Computed values

Al₅GaSe₃S₃, two-dimensional (2D) nanosheet
functional: RPBE
remark: doubtful: it includes the strain energy of another functional's geometry
mixing energy relative to isostructural Ga₂SeS and Al₂SeS sheets: 3.806 meV/atom